With DFT (PBEsol), we obtain for trigonal CrGaIr [No. 156] (remark: doubtful) a compression modulus of 208 GPa.
With r2SCAN meta-GGA, we obtain for Lu6O3N2 [C2/m] a density ρ of 11.93 g/cm3, a mean distance to the closest neighbouring atom of 2.305 angstrom, a lattice constant a of 5.775 angstrom, a b-axis lattice constant of 9.981 angstrom, a c of 5.765 angstrom and an interaxial angle β in the conventional cell of 109.4 °.